crystal & symmetry & system & method & remark & E$_{surf}$ [J/m²] & experiment \\
\hline
Ta$_2$W & P4/mmm & (110) face, film thickness 9.2 Å & MACE-MPA-0 (machine-learned potential) & - & 2.63 & - \\
tungsten digermanide (WGe$_2$) & I4/mmm & (100) face, film thickness 11.6 Å & PBE & doubtful: it includes the strain energy of another functional's geometry & 1.86 & - \\
Nb & Im-3m & (001) surface, 8.2 Å film & EAM (force field) & - & 2.37 & Nb (Im-3m): mean surface energy = 2.1 J/m² (high temperature, printed temperature unit doubtful) \\
Cu$_3$InO$_2$ & R$\bar{3}$m & (0001) face, film thickness 6.5 Å & r2SCAN & - & 0.13 & - \\
FeB-type hafnium monosilicide & Pnma & (100) face, film thickness 13.7 Å & r2SCAN & - & 2.62 & - \\
Mo$_3$Nb$_2$ & C2/m & (100) face, film thickness 13.1 Å & PBEsol & doubtful: it includes the strain energy of another functional's geometry & 3.31 & - \\
CuS$_3$Ta & Pnma & (001) face, film thickness 5.8 Å & AM05 & doubtful: it includes the strain energy of another functional's geometry & 0.14 & - \\
InLi$_3$ & Fm$\bar{3}$m & (110) face, film thickness 7.0 Å & PBE & - & 0.63 & - \\
Cu$_2$IN$_2$Sc & P$\bar{6}$m2 & (11$\bar{2}$0) face, film thickness 8.1 Å & r2SCAN & - & 0.48 & - \\
rock-salt zirconium nitride & - & (110) face, film thickness 8.0 Å & PBE & doubtful: it includes the strain energy of another functional's geometry & 2.65 & - \\
HfPtSi & Pnma & (001) face, film thickness 7.5 Å & r²SCAN+D3(BJ)-ATM & doubtful: it includes the strain energy of another functional's geometry & 2.67 & - \\
MgGeO3 & C2/m & (100) surface, 11.6 Å film & PBE & - & 0.63 & - \\
ordered Sn$_{0.5}$Si$_{0.5}$O$_2$ & Cmmm & (010) face, film thickness 13.0 Å & PBEsol+D3(BJ) & doubtful: it includes the strain energy of another functional's geometry & 1.61 & - \\
NiAs-type vanadium phosphide & - & (10$\bar{1}$0) face, film thickness 8.0 Å & rVV10 & doubtful: it includes the strain energy of another functional's geometry & 1.74 & - \\
Cr & Im-3m & (001) surface, 7.0 Å film & MEAM (force field) & - & 2.36 & Cr (Im-3m): mean surface energy = 2.3 J/m² (at the melting point) \\
ordered Zr$_{0.5}$Ti$_{0.5}$O$_2$ & Pmma & (100) face, film thickness 9.7 Å & LDA+U & doubtful: it includes the strain energy of another functional's geometry & 1.19 & - \\
ordered Sn$_{0.5}$Ge$_{0.5}$N & Ima2 & (010) face, film thickness 7.7 Å & PBEsol & - & 1.17 & - \\
FeH$_8$Mg$_2$Sr & P$\bar{3}$m1 & (10$\bar{1}$0) face, film thickness 7.8 Å & MS2 & doubtful: it includes the strain energy of another functional's geometry & 0.53 & - \\
C$_2$Hf$_2$N$_3$Zr$_3$ & Immm & (010) face, film thickness 4.6 Å & PBEsol & - & 1.85 & - \\
Au$_3$In$_2$Sb & C2/m & (010) face, film thickness 7.9 Å & MACE-MPA-0 (machine-learned potential) & - & 0.25 & - \\
Mo3CrN4 & P-3m1 & (10-10) surface, 7.3 Å film & r2SCAN & doubtful: it includes the strain energy of another functional's geometry & 2.31 & - \\
orthorhombic perovskite strontium hafnate & Pnma & (100) face, film thickness 8.6 Å & LDA & doubtful: it includes the strain energy of another functional's geometry & 1.67 & - \\
ordered W$_{0.5}$Mo$_{0.5}$Si$_2$ & Cmmm & (100) face, film thickness 9.0 Å & PBEsol & doubtful: it includes the strain energy of another functional's geometry & 2.48 & - \\
BiIO$_2$Sr & Cmcm & (100) face, film thickness 5.9 Å & r²SCAN+D3(BJ) & doubtful: it includes the strain energy of another functional's geometry & 0.87 & - \\
C40 molybdenum disilicide & - & (0001) face, film thickness 8.8 Å & revPBE & doubtful: it includes the strain energy of another functional's geometry & 1.91 & - \\
MgFeO2 & R-3m & (11-20) surface, 5.9 Å film & MACE-MPA-0 (machine-learned potential) & - & 1.57 & - \\
theta-alumina & C2/m & (100) face, film thickness 5.7 Å & LDA & - & 0.86 & Al2O3 (phase not stated): mean surface energy = 0.905 J/m² (face) \\
wurtzite AlN & P63mc & (10-10) surface, 13.5 Å film & PBE & - & 2.12 & - \\
CGe$_2$Sn$_3$ & P3m1 & (11$\bar{2}$0) face, film thickness 4.1 Å & PET-MAD-S 1.6 (machine-learned potential) & - & 0.55 & - \\
ordered W$_{0.5}$Mo$_{0.5}$ & Cmmm & (100) face, film thickness 4.7 Å & PET-MAD-S 1.6 (machine-learned potential) & - & 3.99 & - \\
ZrTiNbN3 & P3m1 & (11-20) surface, 6.2 Å film & MACE-MPA-0 (machine-learned potential) & - & 2.11 & - \\
ordered PbS$_{0.25}$Se$_{0.75}$ & P4/mmm & (110) face, film thickness 12.1 Å & PET-OMat-S (machine-learned potential) & - & 0.12 & - \\